{"formula": "Ru₅Ni₂", "sg": "No. 166", "case": "(112̄0) facet, 6.6 Å film", "xc": "r²SCAN", "surface energy [J/m2]": 2.75}
{"formula": "HfCu2", "sg": "P6/mmm", "case": "(11-20) surface, 6.3 Å film", "xc": "HSE03", "remark": "doubtful: it includes the strain energy of another functional's geometry", "surface energy [J/m2]": 1.95}
{"formula": "TaCo", "sg": "Cmcm", "case": "(010) surface, 8.3 Å film", "xc": "HISS", "remark": "doubtful: it includes the strain energy of another functional's geometry", "surface energy [J/m2]": 3.14}
{"formula": "ε-Cu3Sn", "sg": "Pmmn", "case": "(001) surface, 9.6 Å film", "xc": "HSE06", "remark": "doubtful: it includes the strain energy of another functional's geometry", "surface energy [J/m2]": 0.88}
{"formula": "Ta2NbP", "sg": "Cmcm", "case": "(010) surface, 14.4 Å film", "xc": "r²SCAN", "surface energy [J/m2]": 2.71}
{"formula": "BaIr₂Sn₂", "sg": "No. 139", "case": "(100) facet, 8.9 Å film", "xc": "PBEsol", "surface energy [J/m2]": 1.01}
{"formula": "LaAlSi₂", "sg": "No. 164", "case": "(112̄0) facet, 4.2 Å film", "xc": "r²SCAN+SOC", "remark": "doubtful: it includes the strain energy of another functional's geometry", "surface energy [J/m2]": 1.02}
{"formula": "CrCoP", "sg": "Pnma", "case": "(001) surface, 13.1 Å film", "xc": "TM", "remark": "doubtful: it includes the strain energy of another functional's geometry", "surface energy [J/m2]": 2.67}